DFT results

formula  system  functional  remark  result
reaction SiN(C(CH3)(NCH(CH3)2))(CH(CH3)2)* → iPr-amd* + Si* on Co(0001)  iPr-amd: N,N'-diisopropylacetamidinate  harmonic transition-state theory on r2SCAN+rVV10//rev-vdW-DF2  the same calculation in rev-vdW-DF2 missed its lab check on barriers; its magnetic state may differ from rev-vdW-DF2's; the barrier may be far too high, as the path may not begin at the reactant's lowest pose  lg(k_fwd/s⁻¹) at 200 °C 4.2; lg(k_fwd/s⁻¹) at 300 °C 5.6; lg(k_fwd/s⁻¹) at 400 °C 6.6; log10 of the site-normalized backward rate constant in s⁻¹ at unit coverages, 300 °C 8.2
decomposition of surface-bound CH3C(O)CHCHCHCH to surface-bound CH2C(O)CHCHCHCH and hydrogen adatom on Rh(111)  -  harmonic transition-state theory on optB88-vdW//rev-vdW-DF2  the same calculation in rev-vdW-DF2 missed its lab check on barriers  lg(k_fwd/s⁻¹) at 200 °C 7.9; lg(k_fwd/s⁻¹) at 300 °C 8.8; lg(k_fwd/s⁻¹) at 400 °C 9.4; log10 of the site-normalized backward rate constant in s⁻¹ at unit coverages, 300 °C 6.3
the reaction CH3CHC* → CH2CHC* + H* on Al-terminated γ-TiAl(110)  -  harmonic transition-state theory on r2SCAN+rVV10//rev-vdW-DF2  the same calculation in rev-vdW-DF2 missed its lab check on barriers; the slab's lower magnetic state isn't used  lg(k_fwd/s⁻¹) at 200 °C 1.1; lg(k_fwd/s⁻¹) at 300 °C 3.1; lg(k_fwd/s⁻¹) at 400 °C 4.6; log10 of the site-normalized backward rate constant in s⁻¹ at unit coverages, 300 °C 2.0
the reaction NH2* → NH* + H* on Co/Si-terminated CoSi(100)  -  harmonic transition-state theory on r2SCAN+rVV10//rev-vdW-DF2  the same calculation in rev-vdW-DF2 missed its lab check on barriers; the energy of spin polarization is rev-vdW-DF2's; the slab's lower magnetic state isn't used  lg(k_fwd/s⁻¹) at 200 °C -2.0; lg(k_fwd/s⁻¹) at 300 °C 0.7; lg(k_fwd/s⁻¹) at 400 °C 2.7
reaction Ru(EtCp)(dmpd)* + H* → Ru(EtCp)* + Hdmpd* on Ru(0001) precovered with 10.1 H per nm²  1.59 nm² cell, Hdmpd: 2,4-dimethyl-1,3-pentadiene, dmpd: 2,4-dimethylpentadienyl  harmonic transition-state theory on RPBE//rev-vdW-DF2  the barrier may be too high, as the path starts above the reactants' lowest state; the search may have missed a lower arrangement of the layer; the path may rise further; only an estimate, as no saddle converged; may be too fast, as any rise to the separated fragments isn't counted  log10 of the site-normalized forward rate constant in s⁻¹ at unit coverages, 200 °C -0.5; log10 of the site-normalized forward rate constant in s⁻¹ at unit coverages, 300 °C 1.9; log10 of the site-normalized forward rate constant in s⁻¹ at unit coverages, 400 °C 3.7
MoOCl* → MoO* + Cl* on the Si-terminated tetragonal MoSi2(112) surface  -  harmonic transition-state theory on r2SCAN+rVV10//rev-vdW-DF2  the same calculation in rev-vdW-DF2 missed its lab check on barriers  lg(k_fwd/s⁻¹) at 200 °C 3.5; lg(k_fwd/s⁻¹) at 300 °C 5.1; lg(k_fwd/s⁻¹) at 400 °C 6.2; log10 of the site-normalized backward rate constant in s⁻¹ at unit coverages, 300 °C 6.5
dissociation of adsorbed CH2NH2 into adsorbed CH2NH and H on the Al/Ni-terminated NiAl(110) surface  -  harmonic transition-state theory on r2SCAN+rVV10//rev-vdW-DF2  the same calculation in rev-vdW-DF2 missed its lab check on barriers  lg(k_fwd/s⁻¹) at 200 °C 4.1; lg(k_fwd/s⁻¹) at 300 °C 5.6; lg(k_fwd/s⁻¹) at 400 °C 6.8; log10 of the site-normalized backward rate constant in s⁻¹ at unit coverages, 300 °C 4.5
SiBr* + H* → HBr* + Si* on tetragonal WSi2 (112), Si-terminated surface  -  harmonic transition-state theory on r2SCAN+rVV10//rev-vdW-DF2  the same calculation in rev-vdW-DF2 missed its lab check on barriers  log10 of the site-normalized forward rate constant in s⁻¹ at unit coverages, 200 °C -3.6; log10 of the site-normalized forward rate constant in s⁻¹ at unit coverages, 300 °C -0.6; log10 of the site-normalized forward rate constant in s⁻¹ at unit coverages, 400 °C 1.5; log10 of the site-normalized backward rate constant in s⁻¹ at unit coverages, 300 °C 11.4